DFT results

amorphous SiO2 with 4.1 OH per nm², reaction [C2H3O2]* + Ru(dmbd)(CO)3 → [C2H3O2]Ru(dmbd)(CO)2* + CO (Ru(dmbd)(CO)3 = tricarbonyl(2,3-dimethylbutadiene)ruthenium) at a full inhibitor layer of acetic acid (bound by AcOH + OH* → C2H3O2* + H2O; 3.4 per nm²), less one molecule per cell,, 1.45 nm² cell by ωB97M-V//r2SCAN+rVV10 (remark: not checked against measurements; one patch of a glass that a learned potential made; the slab has a lower form) -> energy change of reaction from isolated reactants to adsorbed products 0.34 eV, reaction energy from the separated reactants to the separated products 0.54 eV
the reaction SiH2* → SiH* + H* on Ni-terminated δ-Ni2Si(100) (axes b < a < c) by r2SCAN+rVV10//rev-vdW-DF2 (remark: not checked against measurements) -> Δ_rE for separately adsorbed species 0.02 eV
dissociation of adsorbed NCCN into 2 adsorbed CN on Mo(321) by r2SCAN+rVV10//rev-vdW-DF2 (remark: not checked against measurements) -> Δ_rE for separately adsorbed species -1.52 eV
the reaction Rh(acac)* + O* → Rh* + CH3C(O)2CHC(CH3)O* on Rh(111), acac: acetylacetonate by r2SCAN+rVV10//rev-vdW-DF2 (remark: this method puts whole depositions too far uphill; the slab's lower magnetic state isn't used) -> Δ_rE for separately adsorbed species 1.06 eV
reaction Al(Me-amd)I2* → Al(Me-amd)I* + I* on Al-terminated θ-CuAl2(001), Me-amd: N,N'-dimethylacetamidinate by rev-vdW-DF2 (remark: this method puts whole depositions too far uphill) -> Δ_rE for separately adsorbed species -0.10 eV
surface decomposition of CO₂* to CO* + O* on the Si termination of tetragonal-phase WSi₂(112) by rev-vdW-DF2 (remark: not checked against measurements; the surface itself rearranges) -> Δ_rE for separately adsorbed species -0.04 eV
bond-breaking step that turns adsorbed SiCl₃I into adsorbed SiCl₃ plus iodine adatom on Ni/Si-terminated NiSi(111) by rev-vdW-DF2 (remark: not checked against measurements) -> Δ_rE for separately adsorbed species -1.64 eV
CH₂CH* → CH₂* + CH* step on ruthenium/silicon-terminated CsCl-type RuSi(110) by r2SCAN+rVV10//rev-vdW-DF2 (remark: not checked against measurements) -> Δ_rE for separately adsorbed species 0.94 eV
cyclo[CH(SiI₂)CHCHCHCH](ads) → cyclo[CH(SiI)CHCHCHCH](ads) + I(ads) over Si-terminated Mo₃Si (110) by optB88-vdW//rev-vdW-DF2 (remark: not checked against measurements) -> Δ_rE for separately adsorbed species 0.21 eV
bond-breaking step that turns adsorbed SiCl₃F into adsorbed SiCl₃ plus fluorine adatom on Co/Si-terminated CoSi(100) by rev-vdW-DF2 (remark: not checked against measurements) -> Δ_rE for separately adsorbed species -0.75 eV
Ge(001)-(2×1), bare except at the reaction site, reaction Cl* + H* → HCl(g) (recombinative desorption) at neighbouring atoms of two dimers in one row (Ge-Cl and Ge-H), surface supercell of 2.56 nm² by HSE06-D3(BJ)//r2SCAN+rVV10 (remark: not checked against measurements) -> energy change of reaction, final state = separated products 1.71 eV, surface reaction energy excluding product desorption 1.32 eV, ΔE_des of the gaseous product 0.39 eV
a-Al₂O₃ with a surface OH coverage of 7.2 per nm², reaction O-H* + Zr(NMe2)4 → O-Zr(NMe2)3* + HNMe2 (Zr(NMe2)4 = tetrakis(dimethylamido)zirconium), supercell area of 1.11 nm² by HSE06-D3(BJ)//r2SCAN+rVV10 (remark: not checked against measurements; one patch of a glass that a learned potential made; the slab has a lower form) -> energy change of reaction from isolated reactants to adsorbed products -2.89 eV, reaction energy from the separated reactants to the separated products -2.66 eV, gaseous product desorption energy 0.23 eV
reaction Co(acac)3* → Co(CH3C(O)CHC(CH2)O)(acac)2* + H* on Al/Co-terminated CoAl(110), acac: acetylacetonate by r2SCAN+rVV10//rev-vdW-DF2 (remark: this method puts whole depositions too far uphill; close to its periodic image, so may depend on the cell's size; the slab's lower magnetic state isn't used) -> Δ_rE for separately adsorbed species -1.25 eV
clean TiN (100) facet, reaction Hhfac → hfac* + H* (by O-H scission, with the H going to the surface's N; Hhfac = hexafluoroacetylacetone (enol)), supercell area of 1.16 nm² by rev-vdW-DF2//r2SCAN+rVV10 (remark: not checked against measurements) -> energy change of reaction from isolated reactants to adsorbed products -2.24 eV
splitting of RuO(CH₂CHCHCH₂)* into co-products RuO* and CH₂CHCHCH₂* on the (101̄1) face of ruthenium by optB88-vdW//rev-vdW-DF2 (remark: this method puts whole depositions too far uphill) -> Δ_rE for separately adsorbed species 0.00 eV
the reaction IrO(EtCp)* → Ir(EtCp)* + O* on Ir(211) by RPBE//rev-vdW-DF2 (remark: this method puts whole depositions too far uphill) -> Δ_rE for separately adsorbed species -1.01 eV
the reaction cyclo[CH2CH2CH2CHCH]* → cyclo[CH2CH2CHCHCH]* + H* on Al/Ni-terminated NiAl(110) by r2SCAN+rVV10//rev-vdW-DF2 (remark: not checked against measurements) -> Δ_rE for separately adsorbed species 0.24 eV
dissociation step cyclo[CH(SiH)CHCHCHCH]_ads → Cp_ads + SiH_ads on a tetragonal MoSi₂(112) slab terminated by Si by rev-vdW-DF2 (remark: not checked against measurements; the surface itself rearranges) -> Δ_rE for separately adsorbed species 0.24 eV
splitting of WO(CH₃)F₃* into co-products WOF₃* and CH₃* on the (110) face of tungsten by RPBE//rev-vdW-DF2 (remark: this method puts whole depositions too far uphill) -> Δ_rE for separately adsorbed species -1.25 eV
splitting of CH₃NH₂* into CH₃* and NH₂* on the Al₃Ti(110) surface with aluminum as the outermost layer by RPBE//rev-vdW-DF2 (remark: not checked against measurements) -> Δ_rE for separately adsorbed species -0.51 eV
clean copper (100) surface, reaction MoOCl4 → MoOCl3* + Cl*, supercell area of 1.01 nm² by RPBE//r2SCAN+rVV10 (remark: not checked against measurements) -> energy change of reaction from isolated reactants to adsorbed products -1.14 eV
a-GeO₂, reaction Ge-O + H2O → Ge-OH + H-O of one molecule with one Ge-O bond, one representative site, d(Ge–O) = 1.75 Å, ∠Ge–O–Ge = 122°, attacked Ge bound to 4 O, leaving O to 2 Ge by rev-vdW-DF2 on r2SCAN+rVV10 geometries (remark: the same calculation in r2SCAN+rVV10 missed its lab check on reaction energies; a learned potential made the glass; the attacked bond doesn't fully break) -> reaction energy ΔE referenced to the isolated molecule and the bare glass, negative if favorable 0.24 eV
H atom transfer from adsorbed AlH₂(CH₃) to the Al-terminated Al₃Ta(110) surface, leaving AlH(CH₃)* by r2SCAN+rVV10//rev-vdW-DF2 (remark: this method puts whole depositions too far uphill) -> Δ_rE for separately adsorbed species 0.77 eV
F-covered Si(111) with one adatom bound to each topmost Si, etch step (*Si)SiF3 + H2O(g) → *SiH + SiF3(OH)(g) (H2O breaking the last Si-Si back bond; once the site has reacted with 2 F2), in-plane cell area of 1.15 nm² by r2SCAN+rVV10 (remark: not checked against measurements; an adsorbed atom starts beneath the surface; may include the relief of strain in an etched pit; other bonds change too) -> reaction energy from separated reactants to separated products -1.53 eV, ΔE_rxn from isolated reactants to adsorbed products (before desorption) -2.00 eV, E_des of the gaseous product 0.47 eV
a-TiO₂ with a surface OH coverage of 4.1 per nm², reaction OH* + Hacac → acac* + H2O (Hacac = acetylacetone (enol)), supercell area of 1.46 nm² by ωB97M-V//r2SCAN+rVV10 (remark: not checked against measurements; one patch of a glass that a learned potential made) -> energy change of reaction from isolated reactants to adsorbed products -1.32 eV, reaction energy from the separated reactants to the separated products -0.01 eV, overall energy change from isolated reactants to isolated products (with annealing of the surface) -0.50 eV, gaseous product desorption energy 1.31 eV
SiI₂CH₂CHCH₂* → SiICH₂CHCH₂* + I* step on the Si-terminated RhSi(011) slab (MnP prototype, axes b < a < c) by r2SCAN+rVV10//rev-vdW-DF2 (remark: not checked against measurements) -> Δ_rE for separately adsorbed species -0.37 eV
a-HfO₂ with a surface OH coverage of 6.7 per nm², reaction HfCp(NMe2)3 → Hf(C5H5)(NMe2)2* + NMe2* (HfCp(NMe2)3 = (cyclopentadienyl)tris(dimethylamido)hafnium), supercell area of 1.19 nm² by HSE06-D3(BJ)//r2SCAN+rVV10 (remark: not checked against measurements; one patch of a glass that a learned potential made; the path is probably at a poor site) -> adsorbed-product state energy with respect to the isolated reactants (with annealing of the surface) -1.67 eV
phosphosilicate glass (PSG) with P:Si = 1:8 (Si₃₂P₄O₇₄ model), reaction P=O + HF → P(F)-OH of one molecule with one P=O bond, at one 1.46 Å bond picked as typical, with the attacked P bonded to 4 O, and the double bond's O to 1 P by PBE0-D3(BJ) on r2SCAN+rVV10 geometries (remark: the same calculation in r2SCAN+rVV10 missed its lab check on reaction energies; the glass is a bond-switching model) -> reaction energy ΔE referenced to the isolated molecule and the bare glass, negative if favorable 0.04 eV
CH₃NH₂* → CH₃* + NH₂* on Co/Si-terminated CoSi₂(110) by RPBE//rev-vdW-DF2 (remark: not checked against measurements) -> Δ_rE for separately adsorbed species -0.53 eV
dissociation of adsorbed HfNBr into adsorbed HfN and Br on Hf/N-terminated HfN(100) by r2SCAN+rVV10//rev-vdW-DF2 (remark: this method puts whole depositions too far uphill; the program warned about an electronic state) -> Δ_rE for separately adsorbed species 0.40 eV
the reaction Ti(Cp)* → Ti* + (Cp)* on Si-terminated C49-TiSi2(021) (axes a < c < b) by RPBE//rev-vdW-DF2 (remark: this method puts whole depositions too far uphill) -> Δ_rE for separately adsorbed species 2.16 eV
Ta(NH₃)F₃* → Ta(NH₂)(HF)F₂* on the N-terminated ε-TaN(101̄1) surface by rev-vdW-DF2 (remark: this method puts whole depositions too far uphill) -> Δ_rE for separately adsorbed species 1.17 eV